Simulation summary

At the TASK on r²SCAN geometries level, R3m-phase InGaZnO₄ doped on the In site at As/(As + In) = 11.1 at.% (1.4×10²¹ As atoms/cm³) (ordered uncharged dopants of point symmetry m, crystal with separate gallium and zinc layers, r2SCAN-optimized lattice of the undoped material, spin-orbit effects ignored) (remark: not checked against measurements; another form is close in energy, and other methods may prefer it) shows a calculated mean energy of the in-gap dopant band (VBM = 0) of 0.89 eV, a calculated energy of the in-gap impurity band bottom with respect to the valence band edge of 0.72 eV, a calculated energy above the VBM of the top of the impurity band in the bandgap of 0.93 eV, an occupancy of the in-gap impurity band of 100 %, a degree of localisation on As of the impurity band in the gap of 24 % and a projection of the in-gap impurity band onto the atoms adjacent to As of 62 %. At the HSE06 on r²SCAN geometries level, R3m-phase InGaZnO₄ doped on the Ga site at Sb/(Sb + Ga) = 11.1 at.% (1.4×10²¹ Sb atoms/cm³) (ordered uncharged dopants of point symmetry m, crystal with separate gallium and zinc layers, r2SCAN-optimized lattice of the undoped material, spin-orbit effects ignored) (remark: not checked against measurements; another form is close in energy, and other methods may prefer it) shows a calculated mean energy of the in-gap dopant band (VBM = 0) of 2.23 eV, a calculated energy of the in-gap impurity band bottom with respect to the valence band edge of 1.78 eV, a calculated energy above the VBM of the top of the impurity band in the bandgap of 2.33 eV, an occupancy of the in-gap impurity band of 100 %, a degree of localisation on Sb of the impurity band in the gap of 32 % and a projection of the in-gap impurity band onto the atoms adjacent to Sb of 48 %. At the LAK on r²SCAN geometries level, GaP (F-43m) with 6.25% of the P atoms replaced by O (1.5×10²¹ cm⁻³) (periodic charge-neutral doping, pristine r2SCAN lattice constants, SOC not included) (remark: not checked against measurements) shows a calculated mean energy of the in-gap dopant band (VBM = 0) of 1.66 eV, a calculated energy of the in-gap impurity band bottom with respect to the valence band edge of 1.12 eV, a calculated energy above the VBM of the top of the impurity band in the bandgap of 1.83 eV, an occupancy of the in-gap impurity band of 50 %, a degree of localisation on O of the impurity band in the gap of 8 % and a projection of the in-gap impurity band onto the atoms adjacent to O of 40 %. At the LAK on r²SCAN geometries level, 4H-SiC (P63mc) with S on 1.56% of the C sites (7.6×10²⁰ cm⁻³) (periodic array of neutral dopants, site beside 4 Si (hexagonal), at the undoped r2SCAN lattice, site symmetry m, no spin-orbit coupling) (remark: not checked against measurements; another form is close in energy, and other methods may prefer it) shows a calculated mean energy of the in-gap dopant band (VBM = 0) of 2.23 eV, a calculated energy of the in-gap impurity band bottom with respect to the valence band edge of 1.95 eV, a calculated energy above the VBM of the top of the impurity band in the bandgap of 2.35 eV, an occupancy of the in-gap impurity band of 100 %, a degree of localisation on S of the impurity band in the gap of 2 % and a projection of the in-gap impurity band onto the atoms adjacent to S of 25 %.